* Fe3Li5O8 in P1, triclinic: r2SCAN+U atomic volume 8.7 Å^3/atom
* FeHfO6Ta in P-42_1m, tetragonal: DFT (PBE) crystal density 7.96 g/cm3, formation energy ΔEcp relative to the most competing phases 43 meV per atom, cohesive energy Ec 6.81 eV/atom